DFT results

When Li$_4$MnVAs$_3$O$_{12}$ (P1) is calculated with PET-OMat-S (machine-learned potential), the incompressibility is 70 GPa.
When L12 Cu$_3$Ag (Pm$\bar{3}$m) is calculated with PET-OMat-S (machine-learned potential), the incompressibility is 123 GPa.
We ran r²SCAN on SrScS$_2$ (R$\bar{3}$m) and found that its incompressibility is 75 GPa.
When rock-salt HgS (Fm$\bar{3}$m) is calculated with rev-vdW-DF2, the incompressibility is 74 GPa. When HgS (phase not stated) is measured, the bulk modulus is 68.6 GPa.
We ran MACE-MPA-0 (machine-learned potential) on TiNb$_2$Mo (Immm) and found that its incompressibility is 152 GPa.
When Pb$_4$CdS$_2$Se$_3$ (R$\bar{3}$m) is calculated with r²SCAN, the incompressibility is 57 GPa.
We ran PBEsol on RbBrF$_6$ (R$\bar{3}$m) and found that its incompressibility is 13 GPa.
We ran PBEsol on Ca$_2$AlNbO$_6$ (Fm$\bar{3}$m) and found that its incompressibility is 186 GPa.